Computed values

Q: What does r²SCAN give for NaTlCl4 [I41/a]?
A: The non-SOC r2SCAN band gap is 2.47 eV.